DFT results

Task: estimate the r²SCAN result for a (112̄0) slab of MgLa₂HfO₆ (R3̄) (8.6 Å film).
Answer: electron affinity (EA) 1.84 eV

Q: What does r²SCAN+SOC give for a two-dimensional crystal of GeBiGaTe₄ (C2/m) (2 layers)?
A: The electron affinity (EA) is 4.54 eV.

Q: What does HSE give for a (1 0 0) slab of Sc₄FeCo₃ (I4/mmm) (6.5 Å film)?
A: The electron work function is 4.13 eV.

Task: estimate the GAM result for Ta₈VCrC₈ (P4/m) (remark: doubtful: it includes the strain energy of another functional's geometry).
Answer: E_f -0.08 eV per atom